First-principles data

Task: estimate the DFT-r2SCAN result for diffusion of interstitial S in bixbyite In2O3 (path: the lowest for long-range travel, charge +2) (remark: not checked against measurements).
Answer: migration energy ΔEm 1.45 eV

Task: estimate the DFT-PBEsol result for the Si vacancy on Si-terminated C49 TiSi2(110) (top atoms shifted to the lowest form found in the cut's own cell) (remark: the same calculation in r2SCAN missed its lab check on pure metals' adatoms; its lowest form is 2 × Si vacancy plus Si adatom; uses lower magnetic states in which it wasn't relaxed; another, rearranged cut of this plane is lower; this form of the face wouldn't be stable in equilibrium).
Answer: activation energy for migration along [001] 0.84 eV and energy of the saddle point for diffusion in the [001] direction with respect to the unreconstructed defect 0.33 eV

Task: estimate the DFT-PBEsol result for a vacant Si site in Hf2Si [I4/mcm] (remark: the same calculation in r2SCAN missed its lab check on diffusion in compounds).
Answer: migration barrier along c 1.64 eV and c-axis diffusion activation energy Q, E_f + Em, stoichiometric composition at 300 °C 4.22 eV

Q: What does DFT-r2SCAN give for Mo vacancy (Vac_Mo) diffusion in Mo2C [Pbcn] (self-diffusion, axes a < c < b) (remark: not checked against measurements; activation energies built on it missed their lab check)?
A: The in-plane migration barrier, (010) plane is 2.46 eV and the upper bound on the 3D migration barrier is 2.69 eV.

Q: What does DFT-r2SCAN give for diffusion of interstitial Br in HfZrO4 [Pc] (an ordered alloy, path: the lowest for long-range travel along one line, charge +1) (remark: not checked against measurements)?
A: The migration energy ΔEm is 1.13 eV.

Task: estimate the optB86b-vdW on r2SCAN geometries result for vacancy-assisted Ni migration in Cu [Fm-3m] (on Cu's site, paired with a vacancy of Cu) (remark: not checked against measurements).
Answer: migration barrier in all three dimensions 1.06 eV, maximum saddle-point energy of the dopant-moving jumps, with the lowest dopant–vacancy pair as zero 1.06 eV and solute–vacancy binding enthalpy at 0 K (positive when the pair is bound) 0.00 eV

Task: estimate the optB86b-vdW on r2SCAN geometries result for Ni migration by the vacancy mechanism in Zr [P63/mmc] (on Zr's site, paired with a vacancy of Zr) (remark: not checked against measurements).
Answer: in-plane migration barrier, (001) plane 0.73 eV, upper bound on the 3D migration barrier 0.73 eV, maximum saddle-point energy of the dopant-moving jumps, with the lowest dopant–vacancy pair as zero 0.74 eV and solute–vacancy binding enthalpy at 0 K (positive when the pair is bound) 0.15 eV

Task: estimate the RPBE on r2SCAN geometries result for vacancy-mediated Al diffusion on the Ti sublattice in Ti2CN [I41/amd] (an ordered alloy) (remark: not checked against measurements; activation energies built on it missed their lab check).
Answer: migration barrier in all three dimensions 3.92 eV and maximum saddle-point energy of the dopant-moving jumps, with the lowest dopant–vacancy pair as zero 2.33 eV

Q: What does DFT-r2SCAN give for vacancy-mediated Zr diffusion on the Co sublattice in fluorite-type CoSi2 (path: the lowest for long-range travel) (remark: not checked against measurements)?
A: The migration energy ΔEm is 2.46 eV.

Task: estimate the DFT-HSE06 result for diffusion of interstitial Cr in cubic diamond (C) (path: the lowest for long-range travel, charge 0).
Answer: migration energy ΔEm 3.10 eV

Task: estimate the DFT-PBEsol result for vacancy-mediated Pt diffusion on the Ti sublattice in rock salt TiN (path: the lowest for long-range travel) (remark: not checked against measurements).
Answer: migration energy ΔEm 3.83 eV, activation volume for migration (positive when the barrier increases with pressure) 6.0 Å3, strain derivative of the migration barrier for biaxial strain in the (001) plane (tensile positive), minimum over orientations -298 meV/%, strain derivative of the migration barrier for biaxial strain in the (001) plane (tensile positive), maximum over orientations -120 meV/%, smallest signed change in migration barrier per unit tensile strain over all orientations, uniaxial stress along [100] -124 meV/% and max. dE_m/dε over orientations (uniaxial stress ∥ [100], tensile ε > 0) 25 meV/%

Q: What does r2SCAN+rVV10 give for diffusion of the Si vacancy along the coincidence interface of C54 TiSi2(001) with two sheets of graphene (matched at 1:4 surface cells, rotated by 0.1°, graphene strained by -2.8% and -3.4%, with a the shortest axis and c the longest) (remark: the same calculation in r2SCAN missed its lab check; an idealized interface)?
A: The migration energy barrier in the [110] direction is 1.10 eV, the in-plane diffusion barrier ⊥ [110] is 1.10 eV, the minimum migration barrier over directions, relative to the bulk value is 0.69 eV and the migration barrier in the easiest direction minus the bulk's, plus the segregation energy is -1.29 eV.

Q: What does DFT-HSE06 give for diffusion of interstitial Ca in beta-Si3N4 [P63/m] (path: the lowest for long-range travel along one line, charge +2) (remark: not checked against measurements)?
A: The migration energy ΔEm is 0.15 eV, the activation volume for migration (positive when the barrier increases with pressure) is 0.5 Å3, the strain derivative of the migration barrier for biaxial strain in the (001) plane (tensile positive) is -24 meV/% and the strain coefficient of the migration energy under uniaxial tension along [100] is -7 meV/%.

Q: What does DFT-r2SCAN give for diffusion of interstitial Mg in rutile GeO2 (path: the lowest for long-range travel along one line, charge +2) (remark: not checked against measurements)?
A: The migration energy ΔEm is 0.40 eV, the activation volume for migration (positive when the barrier increases with pressure) is 1.4 Å3, the strain derivative of the migration barrier for biaxial strain in the (001) plane (tensile positive) is -47 meV/% and the strain coefficient of the migration energy under uniaxial tension along [100] is -12 meV/%.

Q: What does RPBE give for diffusion of the Rh vacancy along the Σ5 (310)[001] symmetric tilt grain boundary in CsCl-type RhAl (remark: not checked against measurements)?
A: The migration energy barrier in the [001] direction is 1.67 eV, the migration energy barrier in the [1-30] direction is 3.68 eV, the minimum migration barrier over directions, relative to the bulk value is -1.52 eV and the migration barrier in the easiest direction minus the bulk's, plus the segregation energy is -1.77 eV.

Q: What does DFT-PBEsol give for diffusion of interstitial N in body-centered cubic W (path: the lowest for long-range travel)?
A: The migration energy ΔEm is 0.79 eV.

Task: estimate the DFT-PBEsol result for gold–aluminum divacancy in AuAl2 [Fm-3m] (remark: the same calculation in r2SCAN missed its lab check on diffusion in compounds; a lower path may exist).
Answer: migration energy ΔEm 0.94 eV and Ea of diffusion including the defect formation energy, stoichiometric compound at 300 °C 4.30 eV

Q: What does PBEsol on r2SCAN geometries give for Ru migration by the vacancy mechanism in TiC [Fm-3m] (on Ti's site, paired with a vacancy of Ti) (remark: not checked against measurements; an upper bound; a lower path may be missing; activation energies built on it missed their lab check)?
A: The migration barrier in all three dimensions is 5.46 eV and the maximum saddle-point energy of the dopant-moving jumps, with the lowest dopant–vacancy pair as zero is 5.35 eV.

Task: estimate the DFT-PBEsol result for vacancy-mediated Ti diffusion on the Y sublattice in cubic Y2O3 (path: the lowest for long-range travel, charge -2) (remark: not checked against measurements).
Answer: migration energy ΔEm 2.63 eV

Task: estimate the DFT-r2SCAN result for Co migration by the interstitial mechanism in MoN [Pnma] (axes b < c < a) (remark: not checked against measurements; the perfect host can distort, which makes this less sure).
Answer: diffusion barrier along [010] 3.05 eV, migration barrier in all three dimensions 3.21 eV and dissolution energy of Co at the rate-limiting saddle point (reference: bulk cobalt) 7.34 eV

Task: estimate the optB86b-vdW on r2SCAN geometries result for vacancy-assisted Ru migration in MoP [P-6m2] (on Mo's site, paired with a vacancy of Mo) (remark: not checked against measurements; a structure wasn't relaxed in its final electronic state; a saddle isn't fully relaxed; activation energies built on it missed their lab check).
Answer: in-plane migration barrier, (001) plane 3.92 eV, upper bound on the 3D migration barrier 5.52 eV and maximum saddle-point energy of the dopant-moving jumps, with the lowest dopant–vacancy pair as zero 2.54 eV

Task: estimate the DFT-HSE06 result for diffusion of interstitial Sn in Si2N2O [Cmc21] (path: the lowest for long-range travel along one line, charge 0) (remark: not checked against measurements).
Answer: migration energy ΔEm 0.95 eV, activation volume for migration (positive when the barrier increases with pressure) 9.1 Å3, strain derivative of the migration barrier for biaxial strain in the (001) plane (tensile positive) -119 meV/% and strain coefficient of the migration energy under uniaxial tension along [100] 54 meV/%

Q: What does DFT-r2SCAN give for Al_ad on Al-terminated C2/m CuAl(110) (ideal cut, lowest-energy termination, cell with β = 125°) (remark: this method missed its lab check on pure metals' adatoms; this ideal face wouldn't be stable in equilibrium; the path runs obliquely to this direction)?
A: The activation energy for migration along [1-10] is 0.58 eV and the migration energy Em for motion across [1-10] is 0.58 eV.

Q: What does optB86b-vdW on r2SCAN geometries give for vacancy-assisted Cu migration in NbB2 [P6/mmm] (on Nb's site, paired with a vacancy of Nb) (remark: not checked against measurements; activation energies built on it missed their lab check)?
A: The in-plane migration barrier, (001) plane is 5.04 eV, the upper bound on the 3D migration barrier is 8.10 eV and the maximum saddle-point energy of the dopant-moving jumps, with the lowest dopant–vacancy pair as zero is 5.04 eV.